{"compound": "InGaZnO4 in a low-density amorphous state at 4.75 g/cm³", "system": "Ga atom (bonded to 4 O; 2.44 Å from the defect) at interstitial H (charge +1; as a hydroxyl; nearest metals Ga at 2.4 Å, In at 2.7 Å, Zn at 2.9 Å, In at 2.9 Å and Zn at 3.2 Å)", "method": "HSE06 on r2SCAN geometries", "remark": "such values missed their lab check; a learned potential made the glass", "C_Q (e²qQ/h) of ⁷¹Ga [MHz]": 27.0}